compound	symmetry	theory	formation energy [eV per atom]
Sr$_{4}$Ir$_{6}$O$_{19}$	I23	r2SCAN	-1.56
ZnAl$_{2}$C$_{2}$	I$\bar{4}$2d	r2SCAN	0.19